{"formula": "In4GaAs4Sb", "sg": "No. 160", "xc": "PET-OMAD-S (machine-learned potential)", "elastic stiffness coefficient c44 [GPa]": 22.48, "Poisson's ratio (Voigt–Reuss–Hill average)": 0.287, "estimated Vickers hardness (empirical correlation) [GPa]": 3.936, "longitudinal sound speed in the polycrystalline material [km s⁻¹]": 3.958, "transverse wave speed cT in a polycrystalline solid [km s⁻¹]": 2.162, "Debye temperature (elastic) [K]": 235.6}
{"formula": "In2SnGeTe4", "sg": "No. 10", "xc": "r2SCAN meta-GGA", "density of states N(E) averaged over approximately EF ± 0.2 eV [states/eV per atom]": 0.402}
{"formula": "CsHg", "sg": "No. 221", "xc": "r2SCAN+rVV10+SOC", "calculated E_gap [eV]": 0.00}
{"formula": "BaCoSe2O8", "sg": "No. 148", "case": "magnetic configuration: parallel", "xc": "DFT (PBEsol)", "length of lattice vector a [Å]": 5.002, "c lattice constant [Å]": 22.34, "mass density [g/cm³]": 4.962, "⟨dNN⟩ [Å]": 1.805}
{"formula": "CsLaS2", "sg": "No. 166", "xc": "r2SCAN meta-GGA", "length of lattice vector a [Å]": 4.334, "c lattice constant [Å]": 24.25, "mass density [g/cm³]": 4.242, "⟨dNN⟩ [Å]": 3.083, "shortest La nearest-neighbour distance [Å]": 2.925, "distance from lanthanum to the furthest atom in its first coordination sphere [Å]": 2.925, "experiment": "a = 4.306, c = 24.08 Å (α-NaFeO2 type, X-ray diffraction)"}
{"formula": "CaRhAs", "sg": "No. 198", "case": "under 4 GPa", "xc": "SCAN+rVV10", "density of states N(E) averaged over approximately EF ± 0.4 eV [states/eV per atom]": 0.283}
{"formula": "PbMoF6", "sg": "No. 149", "xc": "OFR2", "maximum local spin moment [μB]": 1.676}
{"formula": "K2HfTaO6", "sg": "No. 139", "xc": "r2SCAN meta-GGA", "volume [Å³ per atom]": 13.4}
{"formula": "Ba3PbS4", "sg": "No. 123", "xc": "PET-OMat-S (machine-learned potential)", "volume [Å³ per atom]": 32.1}
{"formula": "AgBiSiSe4", "sg": "No. 1", "xc": "DFT (PBEsol)", "formation energy [eV/atom]": -0.25}
{"formula": "RuAl2", "sg": "No. 139", "case": "ε_biax = -1.5% in the (100) plane", "xc": "SCAN", "strain energy [meV per atom]": 6.857, "average in-plane normal stress (+ tensile, − compressive) [GPa]": -5.646}
{"formula": "SrAl2P2", "sg": "No. 194", "xc": "PBEsol+D3", "remark": "doubtful: the gap is so narrow that the bands may be crossed or inverted", "calculated Eg (direct) [eV]": 1.393}
{"formula": "MoCu3Te4", "sg": "P-43m", "xc": "MACE-MPA-0 (machine-learned potential)", "volume [Å³ per atom]": 26.3}
{"formula": "SrYAuS3", "sg": "No. 63", "xc": "r2SCAN meta-GGA", "lowest Γ-point phonon frequency excluding acoustic modes (imaginary reported as negative) [cm⁻¹]": -30.36}
{"formula": "Pd2ZrPb3", "sg": "No. 42", "xc": "HSEsol", "density of states N(E) averaged over approximately EF ± 0.2 eV [states/eV per atom]": 0.380}
{"formula": "Ga6As3P2Sb", "sg": "No. 8", "case": "uniaxial ε_[001] = +3%, ε⊥ = 0", "xc": "HSE06 hybrid DFT", "lowest photon energy hν with α ≥ 10 μm⁻¹ [eV]": 1.855, "spectral reflectance at 589 nm [%]": 40.67, "real part of the complex refractive index at 589 nm": 4.372, "589 nm extinction coefficient": 0.786, "real part of the complex refractive index at 193 nm": 1.429, "193 nm extinction coefficient": 2.825}
{"formula": "Ba2Ca2SbBiS", "sg": "I4mm", "xc": "DFT (PBEsol)", "formation energy [eV/atom]": -1.38}
{"formula": "Zr3Pt2NiSi3", "sg": "No. 156", "xc": "DFT (PBEsol)", "direction-averaged hole mass mh (harmonic mean) [m_e]": 1.248, "G_VRH [GPa]": 71.66, "Hill Young's modulus EH [GPa]": 187.7, "elastic stiffness coefficient c11 [GPa]": 260.1, "elastic stiffness coefficient c12 [GPa]": 119.0}
{"formula": "cubic perovskite TlNiF3", "case": "ε_biax = -1% in the (110) plane", "xc": "DFT (PBEsol)", "calculated E_gap [eV]": 1.05}
{"formula": "Sr2IrPt3In4", "sg": "No. 115", "case": "under 6 GPa", "xc": "r2SCAN meta-GGA", "mass density [g/cm³]": 10.84, "⟨dNN⟩ [Å]": 2.776, "volume change [%]": -5.887}
{"formula": "PbNb2O6", "sg": "No. 51", "case": "cell parameters taken from BaNb2O6", "xc": "HSE06 hybrid DFT", "calculated Eg (direct) [eV]": 3.612, "median photon energy hν for optical transitions [eV]": 6.725}
{"formula": "Ir5NiSe8", "sg": "No. 216", "xc": "MACE-MPA-0 (machine-learned potential)", "longitudinal sound speed in the polycrystalline material [km s⁻¹]": 4.171, "transverse wave speed cT in a polycrystalline solid [km s⁻¹]": 2.034, "Debye temperature (elastic) [K]": 250.6}
{"formula": "Mg2Zn3S2Se3", "sg": "Imm2", "case": "+2% biaxial strain in the (010) plane, other dimensions held", "xc": "DFT (PBEsol)", "calculated Eg (direct) [eV]": 1.657}
{"formula": "Au3Ag6In2", "sg": "No. 12", "xc": "DFT (PBEsol)", "volume [Å³ per atom]": 17.5}